r²SCAN run on NTi2Zn(001) slab (Cmcm, #63), 4.1 Å thin film finished: mean distance to the closest neighbouring atom = 2.193 angstrom, z_max − z_min of the slab's atomic positions = 2.339 angstrom, closest atom–atom distance = 2.054 angstrom
PBEsol run on AgAuGaSc, (110) slab, t ≈ 9 Å, outermost Ag atoms replaced with Zn finished: mean distance to the closest neighbouring atom = 2.714 angstrom, thickness between the outermost atoms = 7.875 angstrom, shortest interatomic distance between a substituted site and the remainder of the film = 2.681 angstrom
PBEsol run on NaCl-type neptunium antimonide(001) slab, 15.3 Å thin film finished: mean distance to the closest neighbouring atom = 3.022 angstrom, z_max − z_min of the slab's atomic positions = 12.59 angstrom, closest atom–atom distance = 2.972 angstrom
PBEsol run on IrNb(001) slab (Pmma, #51), 4.8 Å thin film finished: mean distance to the closest neighbouring atom = 2.657 angstrom, z_max − z_min of the slab's atomic positions = 2.589 angstrom, closest atom–atom distance = 2.657 angstrom
PBEsol run on In4MnRh5(110) slab (P4/mmm, #123), 8.9 Å thin film finished: mean distance to the closest neighbouring atom = 2.656 angstrom, z_max − z_min of the slab's atomic positions = 7.136 angstrom, closest atom–atom distance = 2.502 angstrom
r2SCAN+D3(BJ) run on S2Se2TiZr (P2/m, #10), isolated sheet, N = 2 layers finished: mean distance to the closest neighbouring atom = 2.509 angstrom, thickness between the outermost atoms = 9.218 angstrom, average interlayer spacing = 5.988 angstrom
r²SCAN run on Cu4Hf2Ni3(001) slab (C2/m, #12), 12.0 Å thin film finished: mean distance to the closest neighbouring atom = 2.486 angstrom, z_max − z_min of the slab's atomic positions = 10.19 angstrom, closest atom–atom distance = 2.355 angstrom
r²SCAN run on Ta6VFe (I4/mmm), (100) surface, 6.7 Å film finished: mean distance to the closest neighbouring atom = 2.661 angstrom, z_max − z_min of the slab's atomic positions = 4.464 angstrom, closest atom–atom distance = 2.503 angstrom
r²SCAN run on B6ScV2(10-10) slab (P6/mmm, #191), 4.5 Å thin film finished: mean distance to the closest neighbouring atom = 1.928 angstrom, z_max − z_min of the slab's atomic positions = 3.046 angstrom, closest atom–atom distance = 1.681 angstrom
r²SCAN run on CaCu4Zn2(101) slab (I4/mmm, #139), 3.9 Å thin film finished: mean distance to the closest neighbouring atom = 2.479 angstrom, z_max − z_min of the slab's atomic positions = 2.199 angstrom, closest atom–atom distance = 2.365 angstrom
PBEsol run on InSbSe2(10-10) slab (R-3m, #166), 4.8 Å thin film finished: mean distance to the closest neighbouring atom = 2.681 angstrom, z_max − z_min of the slab's atomic positions = 4.171 angstrom, closest atom–atom distance = 2.552 angstrom
r²SCAN run on TaMnCo2 (Fm-3m), (110) surface, 6.2 Å film finished: mean distance to the closest neighbouring atom = 2.495 angstrom, z_max − z_min of the slab's atomic positions = 4.370 angstrom, closest atom–atom distance = 2.427 angstrom
r²SCAN run on IrNi (I41/amd), (001) surface, 5.6 Å film finished: mean distance to the closest neighbouring atom = 2.564 angstrom, z_max − z_min of the slab's atomic positions = 3.666 angstrom, closest atom–atom distance = 2.559 angstrom
r²SCAN run on Rh4Sc5Sn(110) slab (P4/mmm, #123), 8.9 Å thin film finished: mean distance to the closest neighbouring atom = 2.726 angstrom, z_max − z_min of the slab's atomic positions = 6.951 angstrom, closest atom–atom distance = 2.610 angstrom
r²SCAN run on Ti3TaNb2Ru6 (P-3m1), (10-10) surface, 3.8 Å film finished: mean distance to the closest neighbouring atom = 2.421 angstrom, z_max − z_min of the slab's atomic positions = 2.322 angstrom, closest atom–atom distance = 2.305 angstrom
r2SCAN+D3(BJ) run on HfSeTa (P4/nmm, #129), isolated sheet, 1 monolayer finished: mean distance to the closest neighbouring atom = 2.753 angstrom, thickness between the outermost atoms = 7.185 angstrom, a-axis lattice constant = 3.474 angstrom